1. m-hafnium dioxide, Cu-Al pair (Cuᵢ–Al_Hf), charge -1, spin 1/2, about C1 symmetry, nucleus: Al with 5 O at 1.84 to 2.00 Å and 1 Cu at 2.53 Å, part of the defect, 2.53 Å from the atom with the most spin: r2SCAN on HSE06 geometries (remark: this charge is never the stable one) e²qQ/h of ²⁷Al 6.36 MHz, net spin within the atom's Voronoi cell 0.000 electrons
2. amorphous In-Ga-Zn-O (In:Ga:Zn = 2:1:3), In atom (bonded to 5 O; 3.34 Å from the defect) at interstitial H (charge -1; as H on metal; nearest metals Zn at 1.7 Å, Ga at 1.8 Å, In at 2.6 Å, Ga at 3.0 Å and Zn at 3.0 Å): LAK on r2SCAN geometries (remark: such values missed their lab check, which had only other elements; a learned potential made the glass; usually not the lowest form at this charge) QCC C_Q for In-115 217 MHz
3. a-In-Zn-O (cation ratio In:Zn = 1:1), In atom (bonded to 6 O at 2.11 to 2.30 Å), defect-free, quenched sample 6: r2SCAN with semicore states (remark: such values missed their lab check, which had only other elements; a learned potential made the glass) QCC C_Q for In-115 220 MHz
4. monoclinic gallia, O-Ge pair (Oᵢ–Ge_Ga), charge 0, spin 1/2, on the Ga site with 4 O at a mean 1.84 Å, about C1 symmetry, nucleus: Ga with 6 O at 1.93 to 2.07 Å, 2.89 Å from the atom with the most spin: DD-PBE0 on HSE06 geometries (remark: this charge is never the stable one; the isotropic part lacks core polarization) isotropic hyperfine parameter a(⁶⁹Ga) -23.8 MHz, b(⁶⁹Ga) (axial hf term, A∥ = a + 2b) -0.54 MHz
5. a-Ga-Zn-O (cation ratio Ga:Zn = 2:1), Zn atom (bonded to 4 O; 3.26 Å from the defect) at an O vacancy (charge +2; the missing O was bonded to 3 Ga; nearest metals Ga at 2.7 Å, Ga at 2.7 Å, Ga at 3.3 Å, Zn at 3.3 Å and Ga at 3.3 Å): r2SCAN meta-GGA (remark: such values missed their lab check; a learned potential made the glass) ⁶⁷Zn quadrupole coupling constant (C_Q) 39.5 MHz, asymmetry parameter η of the electric field gradient tensor 0.21
6. α-cristobalite SiO₂(101) with 4.9 Q3 silanols (single Si-OH) per nm², reaction O-H* + VOCl3 → O-VCl3(OH)* (addition across a double bond), 1.63 nm² cell: transition-state theory on rev-vdW-DF2//r2SCAN+rVV10 (remark: not checked against measurements; a lower path may exist) lg(r/s⁻¹) per free surface site, gas → TS, 1 Torr, 100 °C -8.0, lg(r/s⁻¹) per free surface site, gas → TS, 1 Torr, 200 °C -6.3, lg(r/s⁻¹) per free surface site, gas → TS, 1 Torr, 300 °C -5.2, lg(r/s⁻¹) per free surface site, gas → TS, 1 Torr, 400 °C -4.5, log10 of the rate constant in s⁻¹ from the adsorbed state at 100 °C 0.2, log10 of the rate constant in s⁻¹ from the adsorbed state at 200 °C 2.6
7. Si(100)-2×1 with the dangling bond of every dimer atom saturated by one H, etch step (*Si)2(*SiH)Si• + SF4(g) → (*Si)2(*SiH)SiF + SF3(g) (the dangling bond taking F from SF4), 1.18 nm² cell: transition-state theory on HSE06-D3(BJ)//r2SCAN+rVV10 (remark: this method missed its lab check on barriers; semilocal DFT tends to lower or remove radicals' barriers) common logarithm of the rate in s⁻¹ per empty site for crossing the barrier from the gas at 1 Torr and 25 °C -0.8, common logarithm of the rate in s⁻¹ per empty site for crossing the barrier from the gas at 1 Torr and 250 °C 0.3, common logarithm of the rate in s⁻¹ per empty site for crossing the barrier from the gas at 1 Torr and 600 °C 1.1, log10 of the rate constant in s⁻¹ for reaction from the adsorbed state at 25 °C 3.5, log10 of the rate constant in s⁻¹ for reaction from the adsorbed state at 250 °C 7.7, log10 of the rate constant in s⁻¹ for reaction from the adsorbed state at 600 °C 9.9
8. diamond-cubic germanium, H-Bi pair (Hᵢ–Bi_Ge), at the measured lattice, charge 0, atom: Bi with 4 Ge at 2.69 to 3.02 Å, part of the defect: HSE06 ΔSCF on r2SCAN geometries (remark: such values missed their lab check, which had only other elements; one k-point can split like atoms by about 0.3 eV; the frozen core may make Bi's shifts too large) Bi 4f binding energy minus that of bismuth substituting for germanium in charge state +1 -0.66 eV
9. hexagonal lanthanum(III) oxide [#164], Y-on-La substitution (Y_La), charge +1, spin 1/2, about C1 symmetry, nucleus: La with 7 O at 2.32 to 2.78 Å, 2.78 Å from the atom with the most spin: PBEsol on HSE06 geometries net spin within the atom's Voronoi cell -0.004 electrons
10. InGaZnO4, recoiling O atom, layered, Ga/Zn-ordered structure, axes b < a < c, bonded to 2 Ga and 2 Zn, 182-atom cell at 0 K, kicked along [0.08 1 0.03], 40° from pointing at a bonded neighbour, on a line that passes 0.6 Å from the O atom 3.2 Å ahead: r2SCAN molecular dynamics (remark: may be off, as a trajectory didn't conserve energy well) highest kinetic energy reached by any atom except the primary knock-on atom after a recoil of 15.7 eV 1.5 eV, highest kinetic energy reached by any atom except the primary knock-on atom after a recoil of 17.2 eV 1.8 eV
11. F-43m ZnSe with [As_Se] = 1.4×10²¹ cm⁻³ (6.25% of Se sites), periodic array of neutral dopants, at the undoped r2SCAN lattice, no spin-orbit coupling: LAK on r2SCAN geometries (remark: not checked against measurements) energy shift of the top of the valence band on doping, with the cores of the host atoms lined up 0.306 eV, spectral weight PKm(k) of the valence band edge state 79 %, As character of the VBM 16 %, CBM shift upon doping, with host-core alignment 0.145 eV, remaining spectral weight at the bottom of the conduction band 99 %, As-projected weight of the conduction-band edge 2.8 %
12. amorphous Sc2O3, one Ar atom, at one cell's lowest site, centred 2.06 Å from the nearest atom of the undisturbed glass, closest contact Ar to O 2.53 Å: PBE0-D3(BJ) on r2SCAN+rVV10 geometries (remark: not checked against measurements; a learned potential made the glass; bonds of the glass change) incorporation energy relative to the isolated gas species (negative if bound) 2.41 eV
13. a shorted capacitor of polar (Pca21) ZrO2 (001) between Ti-ended TiN(111) electrodes, 8 cation planes thick, rock-salt TiN strained to fit the film, abrupt single-domain model, polarization counted from cubic fluorite, with 1/2 O removed and 1/2 F added for each outermost cation at its top interface, polarized toward the top interface: PBEsol on r2SCAN+rVV10 geometries (remark: not checked against measurements; a band edge is near the Fermi level in r2SCAN+rVV10, so carriers may spill into the film in the reference capacitor; electrons in the film probably pin an interface's barrier in the reference capacitor) shift in the top-electrode electron injection barrier, referenced to the stoichiometric interface 0.33 eV
14. the reaction IrCp(CO)2* → Ir(cyclo[CCHCHCHCH])(CO)2* + H* on Ir(111) precovered with 7.4 O per nm², 1.61 nm² cell: harmonic transition-state theory on optB88-vdW//rev-vdW-DF2 (remark: the same calculation in rev-vdW-DF2 missed its lab check on clean surfaces' barriers; the barrier may be far too high, as the path may not begin at the reactant's lowest pose; may be too fast, as any rise to the separated fragments isn't counted) log10 of the forward rate constant in s⁻¹ at 200 °C -3.6, log10 of the forward rate constant in s⁻¹ at 300 °C -0.7, log10 of the forward rate constant in s⁻¹ at 400 °C 1.3, log10 of the reactive sticking coefficient at 300 °C, neglecting site blocking by the layer -0.3
15. AlH(CH₃)* on Al-terminated RuAl(100) precovered by CO* at 11.2 nm⁻², 1.07 nm² cell: rev-vdW-DF2 (remark: this method missed its lab check on clean surfaces; the layer rearranges into a higher form than its reference, and a lower one may exist; an adsorbed state may be short-lived; it binds differently on the clean surface) E_ads − E_ads(clean surface), positive if weaker 0.66 eV
16. single Cl adatom on the Re(0001) surface: RPBE (remark: the same calculation in r2SCAN+rVV10 missed its lab check on barriers) adatom migration barrier for hopping in the most favourable direction 0.191 eV
17. amorphous Al₂O₃ capped with amorphous HfO₂, Al atom (bonded to 5 O at 1.76 to 1.95 Å; 2.2 Å from the defect's centre; 0.9 Å into the amorphous Al2O3 from the interface) at an O vacancy with added H (charge +3; 1.2 Å into the amorphous HfO2 from the interface) in a stack: PBEsol ΔSCF on HSE06 geometries (remark: atoms' shifts narrowly missed their lab check; one small model of the interface; includes a wider rearrangement of the stack; atoms move off their sites; the passivant doesn't stay bonded at the defect; the frozen core made Al's shifts 12% off in test molecules) Al 2p binding energy shift relative to the average inside the defect-free amorphous Al₂O₃ 0.36 eV, Al 2p initial-state shift with respect to the average binding energy in the interior of the amorphous Al₂O₃ without the defect 0.52 eV, Al 2p final-state shift, referenced to the mean peak position in the interior of the pristine amorphous Al₂O₃ -0.16 eV
18. a-Ga-Zn-O (cation ratio Ga:Zn = 5:1), O atom (bonded to 3 Ga; to 3 Ga and 1 Zn without the defect; 3.82 Å from the defect) at interstitial H (charge +1; as a hydroxyl; nearest metals Ga at 2.3 Å, Zn at 2.4 Å, Zn at 2.8 Å, Ga at 3.0 Å and Ga at 3.3 Å): r2SCAN meta-GGA (remark: such values missed their lab check; a learned potential made the glass) C_Q(¹⁷O) 4.50 MHz, asymmetry parameter η of the electric field gradient tensor 0.13
19. hydroxylated α-Al2O3(0001), with 15.3 bridging OH per nm², band of the C-C stretch of CH2 bonded to C and Ru (mixed with the C-C stretch of CH3 bonded to C; the lower in wavenumber of 2 such; one mode per cell) at the reacting site after the step Ru(dmbd)(CO)3 → Ru(dmbd)(CO)2* + CO (dmbd = 2,3-dimethylbutadiene), 1.4 nm² cell: DFT (PBEsol) (remark: the product may have lower forms) mean bond distance of the stretching bonds 1.440 Å
20. IrSi [Pnma], Au migration by the interstitial mechanism, axes b < a < c: r2SCAN meta-GGA QTAIM charge of Au in the ground-state configuration -0.43 e, μ(Au) in the lowest-energy state 0 Bohr magnetons, relaxation volume in the lowest-energy state 23.2 Å3, shortest Au-Si distance in the lowest-energy state 2.50 Å, shortest Au-Ir distance in the lowest-energy state 2.77 Å
21. intermediate in the aqueous cleavage of the Si-H bond of Si(SiH3)2F-H (a cluster model of silicon) by OH⁻ with N(CH3)4⁺, 3 further explicit waters, etchant at 1 mol/L, its parts already together, associative path; at this point: adduct: ωB97M-V/SMD//B3LYP-D4 Si-H Wiberg bond order (bond to the leaving group) 0.93, net atomic charge of the silicon centre from intrinsic atomic orbitals 0.71 e, IAO charge q(H) of the leaving atom -0.15 e, Si-O Wiberg bond order (new bond) 0.65
22. Hf₀.₅Zr₀.₅O₂ (polar orthorhombic, No. 29) doped with Ba and W on 3.12% and 3.12% of the cation sites respectively, stress-free, one quasi-random Hf15Zr15BaWO64 cell, uniform polarization reversal through the tetragonal structure: DFT-LDA (remark: the same calculation in r2SCAN+rVV10 missed its lab check; the tetragonal structure is no minimum here, so the path may pass by others; real films switch at far lower fields) Ec,int from the path's maximum slope, forward direction 11.7 MV/cm, intrinsic Ec from the steepest slope of the path (backward) 11.0 MV/cm
23. monoclinic zirconium oxide [#14], Cd-on-Zr substitution (Cd_Zr), net spin 0 μB at charge 0 and 1 μB at charge -1: r2SCAN meta-GGA (remark: one charge is never the lowest (negative U); from an extrapolated curve; such values missed their lab check) Franck–Condon energy EFC in final charge state 0, from the ground-state geometry of initial charge state -1 3.34 eV, Franck–Condon energy EFC in final charge state -1, from the ground-state geometry of initial charge state 0 3.83 eV
24. wurtzite zinc monoxide, As-on-O substitution (As_O), net spin 1 μB at charge 0 and 0 μB at charge -1: DD-r2SCAN (remark: such values missed their lab check) vertical optical emission energy, conduction band to defect, charge 0 before capture 0.26 eV, vertical excitation energy from the defect level to the CBM, initial charge state -1 1.58 eV, vertical emission energy for recombination of a valence band hole with the defect in charge state -1 1.77 eV, Franck-Condon photoionization energy for hole release from charge 0 3.09 eV